Simulation summary

formula & space group & system & theory & remark & result \\
\hline
YRu$_{2}$SiP & #107 & on the lattice of YFe2SiP & r2SCAN+rVV10 & - & calculated bandgap 0.00 eV \\
YScB$_{4}$ & #191 & - & PBEsol & - & minimum optical phonon frequency ω$_{min}$ at the Γ point (imaginary modes negative) 217.5 cm^-1; ρ$_{ph}$(300 K) in the ab plane 10.44 micro-ohm cm; c-axis resistivity due to electron-phonon scattering at 300 K 12.21 micro-ohm cm; electron-phonon coupling constant λ 0.345; electronic MFP λ$_{e}$ (T = 300 K) 10.96 nm \\
PbMn$_{2}$O$_{6}$ & #162 & - & HSE12s & not the ground state & volume 10.3 Å³/atom \\
Sc$_{2}$AgP$_{2}$O & #12 & on the lattice of La2AgP2O & HSE06 & - & calculated lowest direct band-gap energy E$_{dir}$ 1.040 eV \\
Nb2W2C3 & Imm2 & - & HSE06 & - & calculated bandgap 0.00 eV \\
K$_{2}$InScS$_{4}$ & #164 & - & HSE06 & - & calculated bandgap 3.06 eV \\
CdGa$_{2}$ & #141 & - & HSE06 & - & volume 20.7 Å³/atom \\
ordered YP$_{0.25}$Sb$_{0.75}$ & #65 & - & LDA+U & - & mean density of states in a window of roughly ±0.2 eV centred on E$_{F}$ 0.154 states/eV per atom \\
Ga3Al3N5As & P3m1 & - & PBEsol & - & heat of formation -0.72 eV atom⁻¹ \\
Rh$_{3}$P$_{3}$I$_{5}$F & #157 & - & r2SCAN+D3(BJ) & - & heat of formation -0.66 eV atom⁻¹ \\
Zr5TaPd2Zn4 & I4/mmm & - & PET-MAD-S 1.6 (machine-learned potential) & - & heat of formation -0.33 eV atom⁻¹ \\
ZnAgCu & #156 & - & r²SCAN & doubtful & electronic MFP λ$_{e}$ (T = 300 K) 18.13 nm \\